DFT results

- unsupported 8-cation-layer HfO2 (011) slab cleaved from the monoclinic P21/c phase, with 3 × (O added as a peroxide) on each face per 37 Å² cell: r²SCAN+rVV10 (remark: not checked against measurements; the k-mesh can miss a band edge) E_vac − E_CBM(bulk) averaged over both faces 3.92 eV